Computed values

| crystal | symmetry | system | functional | remark | result |
|---|---|---|---|---|---|
| amorphous In-Ga oxide (In:Ga = 2:1) | - | O atom (bonded to 4 In at 2.15 to 2.32 Å), defect-free, quenched sample 8 | LAK on r²SCAN geometries | such values missed their lab check; a learned potential made the glass | quadrupole coupling C_Q of ¹⁷O -2.74 MHz |
| otherwise clean GaAs(110) surface | - | reaction PH3(g) + Cl* → PH2* + HCl(g) (exchange with a surface group; the molecule's H atom bonds to the surface group's Cl atom, and the rest of the molecule stays on the surface) at a surface Ga atom, H bonded to a neighbouring As, A = 1.35 nm² per cell | HSE06-D3(BJ)//r²SCAN+rVV10 | not checked against measurements; a lower path may exist; the barrier may be largely the molecule's release from another site | activation barrier (from the adsorbed state) 1.73 eV; transition-state energy (relative to the separated reactants) 0.53 eV; reverse barrier (from the adsorbed products) 0.02 eV; overall barrier (largest rise from any state to a later one, desorption included) 2.14 eV |
| Ga-Zn-O in the amorphous phase (Ga:Zn at. ratio 2:1) | - | O atom (bonded to 1 Ga and 2 Zn; 3.39 Å from the defect) at interstitial H (charge -1; as a hydroxyl; nearest metals Zn at 2.2 Å, Zn at 2.5 Å, Ga at 2.5 Å, Ga at 2.7 Å and Ga at 2.7 Å) | HSE06 on r²SCAN geometries | such values missed their lab check; a learned potential made the glass; the structure isn't a minimum in HSE06; metals trap two of the electrons; includes a lasting rearrangement of the glass | quadrupole coupling C_Q of ¹⁷O 5.92 MHz |
| Ge-Ge bond cleavage in GeH₂(GeH₃)-GeH₃ (a cluster model of germanium) by OH⁻ in aqueous solution | - | 1 extra explicit H2O, 1 M etchant, direct path, no adduct | ωB97M-V/SMD//B3LYP-D4 | this method missed its lab check; with so few waters the separated reactants lie too high, so the etchant seems too reactive | electronic energy of the reactant complex relative to the separated reactants -15.0 kJ/mol; electronic energy of the intermediate relative to the separated reactants (with the bond broken and a new group on the center) 11.0 kJ/mol; electronic energy of the second transition state relative to the separated reactants (H transfer) 57.9 kJ/mol; electronic energy of the product complex relative to the separated reactants -1.1 kJ/mol |
| 4H-silicon carbide | P6₃mc | complex of a Be dopant on a Si site and a Sc dopant on a Si site, lowest-energy configuration for each charge state | HSE06 hybrid DFT | its two charges lie on unlike sites or axes; it may have changed its form; not checked against measurements | transition level above the valence band top at +2% biaxial strain in the (001) plane (-1/-2) 0.676 eV |
| In-Ga-Zn oxide (amorphous, 2:1:2 metal atomic ratio) | - | Zn atom (bonded to 3 O and 1 H; to 4 O without the defect; 1.74 Å from the defect) at an O vacancy with one H 3.2 Å away (charge -1; as H on metal; the missing O was bonded to 1 In, 1 Ga and 2 Zn; the metals nearest to the vacant site are Ga at 1.5 Å, In at 1.9 Å, Zn at 2.2 Å, In at 3.0 Å and In at 3.6 Å) | HSE06 on r²SCAN geometries | such values missed their lab check; a learned potential made the glass; metals trap two of the electrons, and in HSE06 such forms are almost never as stable as charge +1 | quadrupole coupling C_Q of ⁶⁷Zn 35.1 MHz |
| OH-terminated amorphous SiO₂ (4.1 OH nm⁻²) | - | band of the Si-O stretch of OH bonded to Si (mixed with the motion of the slab's own bonds; the lower in wavenumber of 2 such; 4 modes per cell) at the reacting site before the step O-H* + O-Ru(C5H5)* → (O)2Ru* + CpH (earlier: RuCp2 binds at O-H and loses Cp as CpH), supercell cross-section 1.5 nm² | rev-vdW-DF2 | not checked against measurements; one small patch, and a learned potential made the glass | infrared intensity (per cell, field normal to the surface) 81 km/mol |
| Zn(C₂H₅)F* → Zn(C₂H₅)* + F* on Pt(111) | - | - | r²SCAN+rVV10//rev-vdW-DF2 | this method puts whole depositions too far uphill | reaction energy (each species adsorbed separately) 0.36 eV |